Calculated properties

1. Sc3CoBC3 in Cm, +0.75% uniaxial strain along [100]: DFT-PBE density of states within about 0.2 eV of the Fermi energy 0.439 states/eV per atom, strain energy E_s 0.427 meV per atom, longitudinal stress in uniaxial tension (+) or compression (−) 1.903 GPa
2. rutile tin dioxide in #136, under uniaxial strain of +0.75% in the [100] direction: DFT-PBE strain energy E_s 0.162 meV per atom, longitudinal stress in uniaxial tension (+) or compression (−) 0.590 GPa
3. SnF2 (stannous fluoride) in #92: DFT (LDA) (remark: without LO-TO splitting) highest Γ-point phonon frequency 401 1/cm
4. Cu6PbO5 in #107: WC (remark: doubtful) density of states within about 0.4 eV of the Fermi energy 0.598 states/eV per atom